DFT results

Crystal	System	Theory	Remark	Impurity segregation energy with respect to the substitutional position in bulk Ir (negative = attractive) [eV]
aluminum at the Σ7 (321)[-111] symmetric tilt grain boundary in fcc iridium	solute swapped for an Ir atom 0.5 Å from the plane of the boundary, one per 0.83 nm² of boundary area	DFT (r2SCAN)	this method missed its lab check	0.02